Simulation summary

SrMnSi2O6 (space group C2/c)
functional: r2SCAN+U
effective mass of electrons: 0.43 m₀

Ba$_2$Ti$_6$O$_{11}$N$_2$ (space group C2/m)
functional: r2SCAN
effective mass of electrons: 4.40 m₀

BaB2TeO6 (space group R-3)
functional: r2SCAN
effective mass of electrons: 0.77 m₀

CdC$_2$H$_3$PO$_3$·H$_2$O (space group Pmn2$_1$)
functional: r2SCAN+rVV10
effective mass of electrons: 1.40 m₀

Cs2ZnFe(CN)6 (space group Fm-3m)
functional: r2SCAN
effective mass of electrons: 3.50 m₀

CoAl$_2$TeO$_8$ (space group Cmmm)
functional: r2SCAN+U
effective mass of electrons: 2.90 m₀

Ag4GeO5 (space group I4)
functional: r2SCAN
effective mass of electrons: 0.41 m₀

K$_2$NpTiO$_6$ (space group Fm$\bar{3}$m)
functional: r2SCAN
effective mass of electrons: 1.90 m₀

AcGaWO6 (space group P312)
functional: r2SCAN
effective mass of electrons: 1.00 m₀

C4H7N7O4 (space group P-1)
functional: r2SCAN+rVV10
effective mass of electrons: 7.50 m₀

Tl$_2$PbMo$_2$O$_8$ (space group R$\bar{3}$m)
functional: r2SCAN
effective mass of electrons: 1.90 m₀

Sr$_4$Y$_2$Fe$_6$O$_{15}$ (space group Fmm2)
functional: r2SCAN+U
effective mass of electrons: 1.20 m₀

K2Te2 (space group P-62m)
functional: r2SCAN+rVV10
effective mass of electrons: 0.25 m₀

Rb$_4$AgAuSb$_2$ (space group C2/m)
functional: r2SCAN+rVV10
effective mass of electrons: 0.41 m₀

Ta$_9$O$_{21}$(PO$_4$) (space group I$\bar{4}$)
functional: r2SCAN
effective mass of electrons: 1.40 m₀

CsMoP2O7 (space group P21/c)
functional: r2SCAN+U
effective mass of electrons: 5.70 m₀

half-Heusler YAuSn
functional: r2SCAN
effective mass of electrons: 0.39 m₀

Li$_2$Ge$_4$O$_9$ (space group Pca2$_1$)
functional: r2SCAN
effective mass of electrons: 0.43 m₀

Bi4Ru2O11 (space group P-1)
functional: r2SCAN
effective mass of electrons: 0.62 m₀

NaHCl$_2$ (space group R$\bar{3}$m)
functional: r2SCAN
effective mass of electrons: 0.46 m₀

SrAs (space group P$\bar{6}$m2)
functional: r2SCAN+rVV10
effective mass of electrons: 0.17 m₀

BiAlCrO$_6$ (space group P4$_2$nm)
functional: r2SCAN
effective mass of electrons: 5.20 m₀

Cu3TeS3Br (space group R3m)
functional: r2SCAN
effective mass of electrons: 0.84 m₀

Sr$_2$Cr$_2$F$_{10}$·H$_2$O (space group Cmce)
functional: r2SCAN+U
effective mass of electrons: 2.10 m₀

Mg2PuIrO8 (space group Cmmm)
functional: r2SCAN
effective mass of electrons: 2.70 m₀

Ba4FeTaO8 (space group Cmmm)
functional: r2SCAN+U
effective mass of electrons: 2.70 m₀

CsZnInCl$_4$ (space group P2$_1$/m)
functional: r2SCAN+rVV10
effective mass of electrons: 0.88 m₀

NiSbO2Cl (space group P21/m)
functional: r2SCAN+U+rVV10
effective mass of electrons: 8.20 m₀

MnGeOSe (space group P4/nmm)
functional: r2SCAN+rVV10
effective mass of electrons: 0.98 m₀

Cs$_2$GeTeS$_2$ (space group C2/m)
functional: r2SCAN+rVV10
effective mass of electrons: 2.30 m₀

TlCuScCl$_6$ (space group C2)
functional: r2SCAN+rVV10
effective mass of electrons: 28.00 m₀

C$_{15}$H$_{13}$ClN$_4$O (space group P$\bar{1}$)
functional: r2SCAN+rVV10
effective mass of electrons: 46.00 m₀